Simulation summary

1. Zn on Hf's site near the interface of amorphous HfO2 on amorphous InGa3Zn2O8, 1.7 Å into the amorphous HfO2 from interface 1, at a site bonded to 6 O: DFT-r2SCAN (remark: one site in one model; a metastable level in HSE06; not converged with the cell's size; the same calculation in HSE06 missed its lab check) (-1/-2) charge transition level above the VBM of amorphous InGa₃Zn₂O₈ 0.90 eV
2. extra Cl atom at an interstitial site near the amorphous Al₂O₃/amorphous InGa₃Zn₂O₈ interface, 1.3 Å into the amorphous InGa₃Zn₂O₈ layer from interface #2, charge-+1 geometry bonded to 1 Ga + 1 In + 1 Zn, charge--1 geometry bonded to 1 Ga + 1 Zn: DFT-r2SCAN (remark: one site in one model; the glass itself may hold the carrier; includes a wider rearrangement of the stack; involves a charge at which the stack's own anions bond to each other; the defect moves or rebonds away from this site; not converged with the cell's size; the same calculation in HSE06 missed its lab check) (+1/-1) charge transition level above the VBM of amorphous InGa₃Zn₂O₈ 0.69 eV